First-principles data

crystal & symmetry & functional & bulk modulus [GPa] \\
\hline
Mg2GaSn & #139 & PET-MAD-S 1.6 (machine-learned potential) & 48 \\
V4FeCo5Al2 & #139 & GGA-PBEsol & 211 \\